Calculated properties

[DFT (PBE)] cubic ordered Ta₀.₇₅Nb₀.₂₅ in #225: B_0 = 190 GPa